Computed values

Q: What does rVV10 give for Sn4S6TeSe (space group P1) (remark: doubtful: the cell and its end members may not have kept one structure)?
A: The enthalpy of mixing ΔH_mix from the P-1 end members Sn2S3Se and Sn2S3Te is 10.49 meV/atom.